Computed values

At the HSE level, Co on Zr's site in monoclinic ZrO2 in P21/c (charge +2, spin 5/2, about C1 symmetry, nucleus: Co with 6 O at 1.73 to 2.18 Å, part of the defect and with the most spin) (remark: transition-metal guests' couplings missed their lab check; a lower, rearranged state exists; the ground state is unsure; the orbital term is left out, and may be large) shows a ⁵⁹Co principal hyperfine coupling constant (smallest in magnitude) of -5.22 MHz, a principal component of A(⁵⁹Co) with intermediate magnitude of -50.6 MHz, a ⁵⁹Co principal hyperfine coupling constant of largest magnitude of -102 MHz and a core-polarisation part of A_iso(⁵⁹Co) of -132 MHz.
At the DFT-LDA level, t-phase ZrO2 (space group P42/nmc) with 3.12 cation% Ga and 3.12 cation% V (fully relaxed Zr30GaVO64 supercell, one special quasi-random structure) (remark: not checked against measurements) shows a shortest pseudocubic lattice parameter of 5.023 angstrom, a second-longest pseudocubic lattice parameter of 5.038 angstrom and a largest pseudocubic lattice parameter of 5.099 angstrom.
At the RPBE//rev-vdW-DF2 level, the reaction NH3* + Cl* → NH2* + HCl* on Al-terminated D023-ZrAl3(110) shows an activation energy relative to the separately adsorbed reactants of 1.54 eV.
At the transition-state theory on PBEsol with r2SCAN+rVV10's prefactor level, an isolated Zn adatom on clean m-HfO2(-111) (remark: the same calculation in r2SCAN+rVV10 missed its lab check on barriers) shows a site-to-site jump frequency per path along the second-easiest direction at 25 °C of 5.9e+08 s⁻¹, a site-to-site jump frequency per path along the second-easiest direction at 100 °C of 4.9e+09 s⁻¹, a site-to-site jump frequency per path along the second-easiest direction at 250 °C of 5.7e+10 s⁻¹ and a site-to-site jump frequency per path along the second-easiest direction at 400 °C of 2.2e+11 s⁻¹.
According to r2SCAN+rVV10, one H2 molecule in amorphous phase of MgAl2O4 (at one cell's bottleneck, in a ring of 2 Al, 2 Mg and 4 O atoms, centred 1.18 Å from the nearest atom of the undisturbed glass, closest contact H to Mg 1.86 Å) (remark: a learned potential made the glass; bonds of the glass change) has a jump length across the barrier of 3.7 angstrom, a greatest start-to-end displacement of an atom of the glass matrix in the activated hop of 1.2 angstrom, an activation energy for that single hop out of the shallower well (coarser computational settings) of 1.01 eV and a single-jump Ea from the more stable side (coarser settings) of 1.41 eV.
At the rev-vdW-DF2//r2SCAN+rVV10 level, the etch step (*O)2(*SiCl)SiCl + Cl2(g) → (*O)2SiCl2 + *SiCl2 (Cl2 breaking the Si-Si dimer bond; O inserted in two of its back bonds) on Cl/Si(100)-(2×1) with Cl-Si-Si-Cl dimers (1.18 nm² surface cell) (remark: r2SCAN+rVV10 missed its lab check on barriers; a lower path may exist) shows an intrinsic activation barrier (referenced to the adsorbed reactants) of 0.61 eV, an E(TS) − E(separated reactants) of 0.46 eV, a reverse barrier height of 3.16 eV and a ΔE‡_overall (maximum of Ej − Ei with state j after state i) of 0.61 eV.
According to transition-state theory on PBEsol with r2SCAN+rVV10's prefactor, a lone Ta adatom on 3% biaxially compressed Ru(0001) (remark: not checked against measurements) has a rate constant k_hop(25 °C) per path, easiest direction of 5700 s⁻¹, a rate constant k_hop(100 °C) per path, easiest direction of 300000 s⁻¹, a rate constant k_hop(250 °C) per path, easiest direction of 2.8e+07 s⁻¹ and a rate constant k_hop(400 °C) per path, easiest direction of 3.4e+08 s⁻¹.
According to PBEsol on r2SCAN geometries, Ga on Ti's site in amorphous TiB2 (mean over sites) (remark: not checked against measurements; a learned potential made the glass; some hops differ from the host atom's; sites were chosen for an easy hop of the host's atom) has a dopant–vacancy pair binding energy, adjacent Ti vacancy, positive if attractive of 0.22 eV.
According to rev-vdW-DF2, the HfSe2 monolayer supported on a polar α-In2Se3-like Al2Se3 monolayer ((1×1) on (1×1), polar sheet strained to be commensurate, its out-of-plane polarisation away from the HfSe2 stacked on its six-fold coordinated side) (remark: not checked against measurements) has a valence-band maximum (VBM) energy of HfSe2 aligned to the vacuum beneath the polar layer of -3.883 eV, a CB offset of HfSe2 measured from the polar layer's CB edge of -0.268 eV and a HfSe2 CBM referenced to the vacuum level on the polar-layer side of -3.418 eV.
At the PBEsol (partly with r2SCAN force constants) + T-matrix level, a P interstitial defect in 4H-carborundum (4H phase, in the +1 charge state) (remark: not checked against measurements; the defect's scattering is probably a little low; a charged defect's resonance can depend on the cell's size; from a small supercell, whose images affect the defect strongly) shows a lowest phonon resonance frequency (sharp or broad resonance) in the scattering phase shifts of 4.9 THz.
At the BEEF-vdW on rev-vdW-DF2 geometries level, an ordered monolayer of the alkyne C20H38 (R-C≡CH → RCC* + ½ H2, R = octadecyl) on unmodified iridium (111) (5.24 × 10¹⁴ molecules/cm², 1 per cell) (remark: not checked against measurements; a thicker slab probably binds a little more strongly) shows a reaction energy per molecule relative to the uncoated surface and gas-phase molecules (negative = favorable) of -2.38 eV.
According to HSE06 ΔSCF on r2SCAN geometries, an In atom (with a share of the trapped electrons; neighbours O at 2.13, 2.17, 2.18 and 2.25 Å; nearest metal In at 3.07 Å; 1.74 Å from the defect) at an O vacancy (charge 0; the missing O was bonded to 4 In; nearest metals In at 1.7 Å, In at 2.2 Å, In at 2.4 Å, In at 2.8 Å and In at 3.3 Å) in amorphous In-Ga oxide (In:Ga = 3:1) (remark: not checked against measurements; a learned potential made the glass; it may ionize in a larger cell) has a ΔEB(In 3d) with respect to the pristine-film In average of -0.61 eV.
At the rev-vdW-DF2 level, an ordered monolayer of the carboxylic acid C11H5F17O2 (R-COOH → RCOO* + H*, R = 1H,1H,2H,2H-perfluorodecyl, H* on a surface anion) on bare tetragonal SrTiO3(001), TiO2-ended (3.3 × 10¹⁴ molecules/cm², 1 per cell) (remark: this kind of calculation missed its lab check; such tilts were far too large) shows a tail tilt angle θ from the surface normal of 30 °.
At the r2SCAN+rVV10//rev-vdW-DF2 level, the reaction Si2H6* → 2 SiH3* on Si-terminated IrSi(011) (axes b < a < c) precovered with 5.1 F per nm² (surface cell area 1.57 nm²) (remark: the same calculation in rev-vdW-DF2 missed its lab check on clean surfaces' barriers; only an estimate, as no saddle converged; the clean surface's value is doubtful; further bonds break past the saddle) shows a ΔEa,app (covered − clean), with gas-phase reference states of -0.21 eV.
According to DD-r2SCAN, a H interstitial defect in 2H-tungsten disulphide (total spin moment of 0 μB in the +1 charge state and 1 μB in the 0 charge state, with a metastable structure in the +1 charge state) (remark: one vibration describes it poorly; from an extrapolated curve; such barriers missed their lab check, and real ones can be far lower) has a ΔEb for electron capture, q = +1 (classical, from potential energy curves along the configuration coordinate) of 0.01 eV, an Eb (Marcus), electron capture, q = +1 of 0.00 eV and a Marcus barrier height for hole trapping at the defect with charge 0 of 0.02 eV.
According to PBEsol ΔSCF on r2SCAN+rVV10 geometries, an O atom (in a molecule with no bond to the surface; bonded to B and C; accepting an H bond from O; one of 3 alike) of intact adsorbed B(OEt)3 on hydroxylated α-cristobalite SiO2(101) (single silanols, 4.9 OH/nm²) (0.61 nm⁻² coverage) (remark: not checked against measurements) has a core-level O 1s binding-energy shift (relative to O bonded to B and C in gaseous B(OEt)3) of 0.86 eV.
At the level of a mean-field microkinetic model on RPBE//rev-vdW-DF2 (worse than guessing on published processes), thermal ALD of NiSi on Ni/Si-terminated NiSi(010) (axes b < a < c) from Ni(Me-amd)2, then SiH4 (doses: 10 Pa for 2 s then 100 Pa for 10 s, with 5 s purges, Me-amd: N,N'-dimethylacetamidinate) (remark: this model missed its lab check; may include a sideways shift of the top layer, which this method favours; growth from the precursor alone may be false; the precursor already loosens a ligand as it lands; the model has no sink for the precursor's carbon, so any that stays limits growth; saturation is unsure, as dense layers rebuild the surface; self-limited growth, off the film's composition, with solid Si3N4 favoured) shows a net growth per cycle (GPC) of Ni at 100 °C of 1.8 atoms/nm² and a net growth per cycle (GPC) of Si at 100 °C of 1.3 atoms/nm².
According to HISS, an S vacancy with added Cl near the interface of amorphous Al2O3 on monolayer MoS2 (at a depth of 1.5 Å in single-layer MoS2 from interface 1) (remark: one site in one model; not checked against measurements) has a binding energy with respect to atomic Cl (positive = exothermic binding), q = +1 → +1 of 4.60 eV, a binding energy with respect to atomic Cl (positive = exothermic binding), q = 0 → 0 of 3.27 eV, an energy released on binding a free Cl atom, Fermi level at the valence band maximum of monolayer MoS2 of 4.60 eV, an E_bind (free Cl atom reference, >0 = bound), EF at midgap of single-layer MoS2 of 3.60 eV and an Eb (>0 bound, free Cl atom reference) with EF at the CBM of ML MoS2 of 2.31 eV.
According to PBEsol on rescaled r2SCAN geometries, the V_Ti–Ar complex in titanium monoaluminide in P4/mmm, no. 123 (remark: not checked against measurements; run without spin, though r2SCAN would give the crystal moments) has a log10 of the vacancy-to-host-atom ratio at which half of the argon is trapped at 100 °C of -53.4, a log10 of the vacancy-to-host-atom ratio at which half of the argon is trapped at 400 °C of -30.0 and a log10 of the vacancy-to-host-atom ratio at which half of the argon is trapped at 800 °C of -19.2.
According to PBEsol ΔSCF on HSE06 geometries, a Si atom (bonded to 3 O at 1.66 to 1.70 Å and 1 Si at 2.39 Å; 1.5 Å from the defect's centre; 1.9 Å into the amorphous SiO2 from the interface) at an O vacancy (charge 0; 3.1 Å into the amorphous SiO2 from the interface) in a stack of SiO2 on 4H-SiC(11-20) (remark: atoms' shifts narrowly missed their lab check; one small model of the interface; the frozen core made Si's shifts 12% too large in test molecules) has a ΔEB(Si 2p) relative to the same atom in the defect-free system of -0.57 eV, a Si 2p initial-state shift referenced to the same atom without the defect of -0.15 eV and a final-state contribution to the Si 2p core-level shift relative to the same atom without the defect of -0.42 eV.
At the LAK on r2SCAN geometries level, an In atom (bonded to 4 O; 3.52 Å from the defect) at interstitial H (charge +1; as a hydroxyl; nearest metals Ga at 2.5 Å, Ga at 2.6 Å, In at 2.8 Å, Ga at 2.8 Å and Ga at 2.8 Å) in amorphous indium gallium oxide with an atomic In:Ga ratio of 1:5 (remark: such values missed their lab check, which had only other elements; a learned potential made the glass; includes a lasting rearrangement of the glass; the sign means little, as η is near 1) shows a ¹¹⁵In quadrupole coupling C_Q (eQV_zz/h) of 229 MHz.
According to ωB97M-V/SMD//B3LYP-D4 with no outer waters, the aqueous [Ni(C2H3O2)3(H2O)3]⁻ ion (octahedral, triplet, ligand bound by 3 carboxyl O; ligand, in any protonation state: acetate) has an energy of the highest occupied molecular orbital of -9.523 eV, a LUMO energy (may be a diffuse state) of 0.807 eV, a ΔE_solv (continuum model) of -262.8 kJ/mol and a dipole moment μ about the centre of mass of 3.16 D.
At the optB88-vdW//rev-vdW-DF2 level, Al(CH3CH(CH2)CH3)3 adsorbed on Al-terminated RuAl(100) precovered with 3.7 Cl per nm² (1.61 nm² cell) (remark: the same calculation in rev-vdW-DF2 missed its lab check on clean surfaces) shows an adsorption energy, with more negative values meaning stronger binding of -2.20 eV and a ΔE_ads relative to the clean surface (positive = weaker adsorption) of -0.42 eV.
At the r2SCAN-D4//ωB97X-D3(BJ) level, the gas-phase dissociative ionization e⁻ + Co(CO)(NO)(NMe3) → Co(CO)(NMe3)⁺ + NO + 2 e⁻ (remark: not checked against measurements; the double hybrid and the other functionals disagree) shows a reaction threshold energy from thermochemistry at 0 K of 8.29 eV.
At the r2SCAN+rVV10 level, single Co atom on free-standing ML 1T-PtS2 with a top-bottom S vacancy pair at the shortest possible separation (at the energy maximum along the penetration reaction coordinate) shows a deformation energy of the sheet of 1.30 eV.
According to rev-vdW-DF2, Al(C2H5)3 on Al/Rh-terminated RhAl(110) with 9.9 preadsorbed F atoms/nm² (surface cell area 1.01 nm²) (remark: this method missed its lab check on clean surfaces; the surface itself rearranges; the layer rearranges into a lower form than its reference; it may split as it lands; the layer has a lower arrangement that the search missed; the search may have missed a lower arrangement of the layer; may include a further rebuilding of the surface; it binds differently on the clean surface) has a ΔE_ads relative to the clean surface (positive = weaker adsorption) of -0.51 eV.
According to r²SCAN, an O atom (bonded to 2 In, 1 Ga and 1 Zn; 3.37 Å from the defect) at an O vacancy (charge +2; the missing O was bonded to 2 Ga; nearest metals Ga at 1.6 Å, Ga at 2.7 Å, Zn at 2.8 Å, Ga at 3.1 Å and In at 3.5 Å) in amorphous 1:3:2 indium-gallium-zinc oxide (remark: such values missed their lab check; a learned potential made the glass; includes a lasting rearrangement of the glass) has a ¹⁷O NMR quadrupolar coupling parameter C_Q of -3.83 MHz and a η (EFG) of 0.51.
At the ωB97X-D3(BJ) level, the saddle point for the gas-phase Pt(CH3)I(CO)2 + HI → PtI2(CO)2 + CH4 protonolysis reaction (S = 0 pathway) shows a r(Pt–C) for the bond being broken of 2.24 angstrom, a Pt-C Mayer bond order (breaking bond) of 0.57, a r(H–I) for the bond being broken of 2.04 angstrom, a H-I Mayer bond order (breaking bond) of 0.48, a forming Pt–I bond length of 2.95 angstrom and a Mayer bond order (MBO) of the Pt–I bond being formed of 0.29.
At the ωB97X-D3(BJ) level, the transition state of the gas-phase abstraction Ru(Me-amd)2(CO)2 + OH → Ru(CH3NC(CH2)NCH3)(Me-amd)(CO)2 + H2O (doublet path; Me-amd: N,N'-dimethylacetamidinate) shows an imag. freq. (abs. value) of 1092 1/cm, a q_Hirshfeld (first reactant fragment) of 0.08 e and a net spin population on the first reactant fragment of 0.37.
According to r²SCAN, an O atom (bonded to 2 In and 2 Zn; 3.06 Å from the defect) at an O vacancy with one H 3.6 Å away (charge -1; as H on metal; the missing O was bonded to 1 In, 2 Ga and 1 Zn; the metals nearest to the vacant site are Ga at 1.3 Å, In at 1.7 Å, Zn at 2.7 Å, Ga at 3.1 Å and Zn at 3.3 Å) in amorphous 2:1:3 indium-gallium-zinc oxide (remark: not checked against measurements; a learned potential made the glass; metals trap two of the electrons, and in HSE06 such forms are almost never as stable as charge +1; without the cell's charged background, about 0.2 eV higher per unit of positive charge; with the core hole its sign may differ) has an initial-state chemical shift of the O 1s binding energy from its mean in the defect-free film of -0.04 eV and an initial-state O 1s core-level binding energy shift relative to the same atom in the defect-free structure of -0.12 eV.
According to PBEsol on HSE06 geometries, a substitutional B impurity at the Si site paired with a Si-on-Hf antisite in zircon-type hafnium orthosilicate (charge 0, spin 1/2, about C1 symmetry, nucleus: O with 1 Si at 1.68 Å and 1 Hf at 2.49 Å, with the most spin) (remark: a lower, rearranged state exists; the sign means little, as η is near 1) has a ¹⁷O NQCC of 9.88 MHz.
According to one-shot HSE06 on r2SCAN+rVV10 orbitals and geometries, a free-standing (101)-oriented anatase TiO2 film (I41/amd, 6 cation layers thick) (2×1 cell, bare, 2 La on Ti sites and 1 O vacancy per 39 Å² cell, dopants in the middle layers) (remark: not checked against measurements; one-shot gaps come out too wide in this compound; the k-mesh can miss a band edge) has an electron affinity χ on the side with the higher vacuum level of 4.51 eV, a depth of the conduction band minimum below the lower of the two surface vacuum levels of 3.87 eV and a calculated VBM–CBM gap (counting any surface states) of 3.99 eV.